Simulation summary

Task: estimate the PBE0-D3(BJ)//ωB97X-D3(BJ) result for electron-impact dissociative attachment of InF2(NH2) gas forming InF(NH2) and F⁻ (remark: not checked against measurements).
Answer: minimum energy thermochemically required for the reaction at 0 K 1.23 eV

Q: What does r2SCAN+rVV10//rev-vdW-DF2 give for the reaction dmap* → CH3N(CH3)CH2CH(CH2)O* + H* on Al-terminated θ-CuAl2(001) (dmap: 1-dimethylamino-2-propoxide) (remark: not checked against measurements; the surface itself rearranges)?
A: The ΔE_rxn (species adsorbed separately) is 0.37 eV.

Task: estimate the a mean-field microkinetic model on optB88-vdW//rev-vdW-DF2 (worse than guessing on published processes) result for the CpMo(CO)2NO/N2H4 thermal ALD process for Mo on Mo(110) (doses: 10 Pa for 2 s then 100 Pa for 10 s, with 5 s purges) (remark: this model missed its lab check; the model has no sink for the precursor's carbon, so any that stays limits growth; saturation is unsure, as dense layers rebuild the surface; no growth of Mo, with solid C favoured; that may be false, as this functional puts deposition too far uphill).
Answer: net growth per cycle (GPC) of Mo at 200 °C 0.00 atoms/nm² and net growth per cycle (GPC) of Mo at 300 °C 0.00 atoms/nm²

Task: estimate the r2SCAN+rVV10 result for ZrO2 in space group Pca2₁ (No. 29) (biaxial strain -1% in the (111) film plane, domain-wall-free switching along the path that swaps polar and spacer layers) (remark: not checked against measurements).
Answer: polarization switching barrier 41.2 meV per formula unit, c-axis spontaneous polarization, half the polarization change on switching 56.0 μC cm⁻² and Ps (⊥ film plane) 33.1 μC cm⁻²

Task: estimate the PBEsol ΔSCF on r2SCAN+rVV10 geometries result for a C atom (bonded to 2 H and 2 C; one of 2 alike) of intact adsorbed BuNH2 on hydroxylated monoclinic HfO2 (-111) facet with 2.3 terminal OH and 2.3 μ-OH groups per nm² (coverage = 0.76/nm2) (remark: not checked against measurements).
Answer: core-level C 1s binding-energy shift (relative to C bonded to 2 H and 2 C in gaseous BuNH2, 1.52 and 1.52 Å from its heavy neighbours) -0.44 eV

Task: estimate the RPBE result for (110)-twinned MnP-type NiSi with Si replaced by C at the twin boundary (GB solute coverage = 1.47 atoms nm⁻²) (remark: not checked against measurements).
Answer: segregation energy at the most favorable site relative to the corresponding bulk NiSi site, negative if segregating -0.51 eV

Q: What does ωB97M-V//ωB97X-D3(BJ) give for dissociative ionization of gaseous LaBr2 into LaBr + Br⁺ + 2 e⁻ by electron impact (remark: not checked against measurements; a ground state's spin is unsure; spin-contaminated)?
A: The minimum energy thermochemically required for the reaction at 0 K is 16.17 eV.

Task: estimate the ωB97M-V/SMD//B3LYP-D4 with 12 explicit outer waters plus a DLPNO-CCSD(T) correction found without them result for the aqueous equilibrium [WO3(OH)]⁻ + C2H2O4 ⇌ [WO2(C2O4)(OH)(H2O)]⁻ (ligand, in any protonation state: oxalate) (remark: not checked against measurements, and ωB97M-V/SMD's mean absolute error on binding constants is 1.8 log units; a structure keeps a stray imaginary mode).
Answer: log K at 25 °C 10.5

Q: What does transition-state theory on rev-vdW-DF2//r2SCAN+rVV10 give for the reaction RuO4 → RuO3* + O* (opening one of the surface's Si-O bonds) on dried amorphous SiO2 with 1.4 × 10¹⁴ free OH/cm² and strained, exposed surface Si (1.45 nm² periodic slab, gas held at 10 Pa) (remark: this method missed its lab check on sticking probabilities; a higher saddle may lie on the way; an unconfirmed saddle; one patch of a glass that a learned potential made; the slab has a lower form; with estimated vibrations)?
A: The base-10 logarithm of the unimolecular rate constant from the adsorbed state in s⁻¹ at 250 °C is 5.7.

Q: What does B3LYP-D4/C-PCM with no outer waters give for [Hf(C2H2O3)(OH)2(H2O)3]⁰(aq) (pentagonal bipyramidal, singlet, ligand bound by 1 alcohol O and 1 carboxyl O; ligand, in any protonation state: glycolate)?
A: The highest normal-mode frequency (harmonic) is 3838 cm⁻¹.

Task: estimate the PBEsol ΔSCF on r2SCAN+rVV10 geometries result for an In atom (in C5H8InO3; bonded to 3 O, and to 2 O of the surface) of the adsorbed product of the step O-In(acac)2* + H2O → O-In(OH)(acac)* + Hacac (earlier: In(acac)3 binds at O-H and loses acac as Hacac) on InGaZnO4 (amorphous, 6.9 surface OH per nm²) (coverage = 0.86/nm2) (remark: not checked against measurements; one small patch, and a learned potential made the glass; the surface is metastable, as it has a lower form; the product may have lower forms).
Answer: core-level In 3d5/2 binding-energy shift (relative to In bonded to 6 O in gaseous In(acac)3) -0.21 eV

Q: What does HSE06 (partly with r2SCAN force constants) + T-matrix and Boltzmann transport give for a vacancy on Al's site in alpha-Al2O3 (R-3c) (charge -3, no free-carrier scattering, 1e20 defects/cm³) (remark: the same calculation in r2SCAN missed its lab check on dopants that give free carriers; the defect's scattering is probably a little low; the change in the bonds probably reaches beyond the atoms calculated; a lower structure may have been missed; this charge state may not be the stable one)?
A: The average inverse relaxation time for phonon-defect scattering at 2 THz is 1.3 ns⁻¹, the average inverse relaxation time for phonon-defect scattering at 3 THz is 6.5 ns⁻¹, the average inverse relaxation time for phonon-defect scattering at 4 THz is 22 ns⁻¹, the average inverse relaxation time for phonon-defect scattering at 6 THz is 170 ns⁻¹, the average inverse relaxation time for phonon-defect scattering at 8 THz is 190 ns⁻¹ and the average inverse relaxation time for phonon-defect scattering at 12 THz is 230 ns⁻¹.

Task: estimate the rev-vdW-DF2 result for the reaction Ru(chd)(CO)3* → Ru(CO)3* + chd* on Ru/Si-terminated CsCl-type RuSi(110) (chd: 1,3-cyclohexadiene) (remark: this method puts whole depositions too far uphill).
Answer: ΔE_rxn (species adsorbed separately) -2.06 eV

Q: What does r2SCAN+rVV10 give for the reaction Hf(NMe2)4 → Hf(NMe2)3* + NMe2* (Hf(NMe2)4 = tetrakis(dimethylamido)hafnium) at a full inhibitor layer of butylphosphonic acid (bound by BuPO3H2 + OH* → PC4H10O3* + H2O; 5.6 per nm²), less one molecule per cell, on OH-covered Cu2O(100) (5.6 bridging OH per nm²), a model for native Cu oxide (cell footprint 1.43 nm²) (remark: not checked against measurements; from a constrained structure, not a true saddle; the reference layer relaxed to a lower form)?
A: The apparent barrier (transition state vs. separated reactants) is 6.64 eV and the ΔE‡ (from the adsorbed state) is 7.36 eV.

Task: estimate the r2SCAN-D4//ωB97X-D3(BJ) result for gaseous GaCl2(StBu) (name: (tert-butanethiolato)dichlorogallium) (remark: not checked against measurements).
Answer: ionization energy without geometry relaxation 9.29 eV, first adiabatic ionization energy 8.88 eV, adiabatic electron affinity EA_ad 1.56 eV and vertical detachment energy of the anion 2.69 eV

Q: What does r2SCAN+SOC give for Heusler LiAg2In (Fm-3m) (remark: not checked against measurements)?
A: The Fermi surface area (both spin channels included) is 32.0 Å⁻², the ⟨vF⟩ is 13.4 ×10⁵ m/s and the density of states at the Fermi level is 0.268 states/(eV atom).

Q: What does harmonic transition-state theory on rev-vdW-DF2 give for the H-transfer step from adsorbed HCHO to the Co(0001) surface, HCHO* → HCO* + H* (remark: this method missed its lab check on barriers)?
A: The log10(k1/s⁻¹), forward step, T = 200 °C is 12.0, the log10(k1/s⁻¹), forward step, T = 300 °C is 12.2, the log10(k1/s⁻¹), forward step, T = 400 °C is 12.3, the log10 of the reverse rate constant in s⁻¹ at 300 °C, per site at unit coverages is 8.9 and the log10 of the probability of reaction per surface impingement from the gas at 300 °C is 0.0.

Task: estimate the LC-ωPBE-D3(BJ)/SMD//B3LYP-D4 result for HBr + GaCl2(NH2)(H2O) → NH3 + GaBrCl2(H2O) (in water) (non-ionized species at 1 mol·L⁻¹ in pure water, solvent not modeled explicitly) (remark: checked against only a few measurements).
Answer: ΔrG(25 °C) -7.9 kJ/mol

Q: What does harmonic transition-state theory on RPBE//rev-vdW-DF2 give for the reaction AlH3(N(CH3)3)* → AlH3* + N(CH3)3* on W(110) (remark: the barrier may be too low, as DFT didn't follow the whole path; it probably has a faster way to split)?
A: The log10(k1/s⁻¹), forward step, T = 200 °C is -2.5, the log10(k1/s⁻¹), forward step, T = 300 °C is 0.2, the log10(k1/s⁻¹), forward step, T = 400 °C is 2.1, the log10 of the reverse rate constant in s⁻¹ at 300 °C, per site at unit coverages is 6.1 and the log10 of the probability of reaction per surface impingement from the gas at 300 °C is 0.0.

Task: estimate the optB88-vdW//rev-vdW-DF2 result for surface-bound CN on the (10-15) facet of ruthenium (1.35 nm² of surface per periodic cell).
Answer: average formation energy ΔE_form per adsorbed species at 0.7 adsorbates/nm², with gaseous CH4, NH3 and H2 as references 0.80 eV, average formation energy ΔE_form per adsorbed species at 3.0 adsorbates/nm², with gaseous CH4, NH3 and H2 as references 0.98 eV, average formation energy ΔE_form per adsorbed species at 5.9 adsorbates/nm², with gaseous CH4, NH3 and H2 as references 1.35 eV, average formation energy ΔE_form per adsorbed species at 7.4 adsorbates/nm², with gaseous CH4, NH3 and H2 as references 1.54 eV and average formation energy ΔE_form per adsorbed species at 8.9 adsorbates/nm², with gaseous CH4, NH3 and H2 as references 1.74 eV

Task: estimate the hybrid DFT (HSE06) result for the V_O–H_i center in zircon-type HfSiO4 (charge 0, spin 1/2, about Cs symmetry, nucleus: Si with 1 H at 1.47 Å and 3 O at 1.62 Å, 3.18 Å from the atom with the most spin) (remark: this charge is never the stable one; the isotropic part lacks core polarization).
Answer: isotropic part of the ²⁹Si hyperfine tensor -329 MHz and axial component b of the ²⁹Si hyperfine tensor (A∥ = a + 2b) -10.1 MHz

Task: estimate the r2SCAN+rVV10 result for a surface Al atom (bonded to 6 Al, and to Cl of the adsorbate; 0.3 Å above the adsorbate-free surface's top heavy atom) beside intact adsorbed HfCl4 on bare Al(111) slab (coverage = 0.91/nm2).
Answer: smallest bond length d(Al–Al) 2.82 Å, maximum Al–Al bond length 2.87 Å and aluminum–chlorine bond distance to the adsorbate 2.36 Å

Task: estimate the r2SCAN+rVV10 result for cubic zinc-blende GaN with 16.7% of the cations substituted by Zn and 16.7% by Zr (stress-free, Ga32Zn8Zr8N48 SQS supercell, one configuration).
Answer: effective coordination of Ga atoms 4.0, average bond length of Ga 1.953 Å, effective coordination of Zr atoms 4.0, average bond length of Zr 2.062 Å, effective coordination of Zn atoms 3.9 and average bond length of Zn 2.035 Å

Q: What does rev-vdW-DF2//r2SCAN+rVV10 give for the etch step (*Si)2(*SiH)Si(CH3) + HCl(g) → (*Si)2SiCl(CH3) + *SiH2 (HCl breaking the Si-Si dimer bond) on Si(100)-(2×1):H with one H per dimer atom (computational cell spanning 1.18 nm² in the surface plane) (remark: not checked against measurements)?
A: The energy change on adsorption of the intact reactant (negative if bound) is -0.16 eV and the reaction energy from separated reactants to product is -0.63 eV.

Task: estimate the r2SCAN+rVV10 result for the reaction P-O + NH3 → P-NH2 + H-O of one molecule with one P-O bond in PSG with a cation fraction P/(P + Si) of 1/9 (model Si32P4O74) (one site selected for a low-lying product, d(P–O) = 1.58 Å, ∠P–O–Si = 147°, attacked P with 4 O neighbors, leaving O with 1 P and 1 Si) (remark: not checked against measurements; the glass is a bond-switching model; other bonds change too).
Answer: ΔE(free molecule + empty glass → pre-reaction complex) -0.52 eV

Task: estimate the ωB97M-V/SMD//B3LYP-D4 result for the aqueous-phase oxidation of Si(SiH3)2(OH)-SiH3 (a model cluster for silicon) by HO2⁻ at the Si-Si bond (4 additional explicit water molecules, 1 M etchant, stepwise oxidation) (remark: this method missed its lab check).
Answer: G(reactant complex) − G(separated reactants) at 25 °C -14.0 kJ/mol, first transition-state free energy referenced to the reactants at infinite separation (silicon–oxygen bond formation, 25 °C) 19.2 kJ/mol, Gibbs free energy of the intermediate (adduct) relative to the separated reactants at 25 °C -3.4 kJ/mol, Gibbs free energy of TS2 (Si–O formation, Si–Si and O–O cleavage, H transfer) relative to the separated reactants at 25 °C 20.8 kJ/mol and relative Gibbs energy of the post-reaction complex (25 °C, separated reactants as zero) -533.7 kJ/mol

Task: estimate the DFT (r2SCAN) result for H/NiAl(111) (CsCl type, Al termination, 1 adatom/cell) (A = 128 Å² per surface cell).
Answer: mean interatomic distance of bonded Al–H pairs linking added atoms and substrate 1.85 Å and mean interatomic distance of bonded Ni–H pairs linking added atoms and substrate 1.57 Å

Q: What does r2SCAN+rVV10 give for wz-GaN:Li,Zr with 2.08% Li and 4.17% Zr as percentages of all cation sites (stress-free, Ga45Zr2LiN48 SQS supercell, one configuration)?
A: The density (ρ) is 6.030 g/cm3, the effective frequency of polar phonons polarized perpendicular to c is 547 cm⁻¹ and the effective IR-active phonon frequency for E ∥ c is 512 cm⁻¹.

Q: What does r2SCAN with semicore states give for an O atom (bonded to 4 Zn at 1.91 to 2.04 Å) in indium zinc oxide (amorphous, 1 In per 3 Zn) (undefected host, quenched structure no. 1) (remark: such values missed their lab check; a learned potential made the glass; the sign means little, as η is near 1)?
A: The ¹⁷O quadrupole coupling constant (C_Q) is 2.05 MHz.

Task: estimate the r2SCAN with HSE06 band edges result for Br on Ge's site in GeSi3 (P-4m2) (an ordered alloy) (remark: this method missed its lab check).
Answer: transition level ε(+1/0) measured from the VBM 0.72 eV and transition level ε(+1/0) measured down from the CBM 0.21 eV

Task: estimate the CCSD(T)//ωB97X-D3(BJ) result for gaseous CCl2I2 (name: dichlorodiiodomethane) (remark: not checked against measurements; spin-contaminated).
Answer: vertical detachment energy of the anion 2.62 eV

Q: What does DFT (r2SCAN) give for an In atom (neighbours O at 2.05, 2.24, 2.26, 2.29 and 2.57 Å; nearest metal Ga at 2.90 Å; 1.96 Å from the defect) with the most spin in its sphere at an O vacancy (charge +1; the missing O was bonded to 3 In; nearest metals In at 2.0 Å, In at 2.2 Å, In at 2.8 Å, Ga at 3.3 Å and Ga at 3.9 Å) in amorphous In-Ga-Zn oxide (In:Ga:Zn = 1:2:1) (remark: not checked against measurements; a learned potential made the glass; this method's Ga and In couplings were 30 to 70% too small in two measured radicals; the isotropic part lacks core polarization; this form is never the stable one in HSE06)?
A: The isotropic part of the ¹¹⁵In hyperfine tensor is 2895 MHz, the ¹¹⁵In A-tensor principal value (smallest by absolute value) is 2831 MHz, the intermediate-magnitude principal value of the ¹¹⁵In hyperfine tensor is 2837 MHz and the principal ¹¹⁵In hyperfine coupling constant of greatest magnitude is 3018 MHz.